Calculated properties

Task: estimate the ωB97M-V/SMD//B3LYP-D4 with no outer waters and a literature proton hydration energy result for the reaction [Y(C3H3O4)(H2O)7]²⁺ ⇌ [Y(C3H2O4)(H2O)5]⁺ + 2 H2O + H⁺ in aqueous solution (ligand, in any protonation state: malonate) (remark: this method missed its lab check; the method's mean absolute error on like measurements is 4.1 log units).
Answer: acidity constant pK_a at 25 °C -1.0 and standard-state reaction Gibbs free energy (25 °C) -5.6 kJ mol⁻¹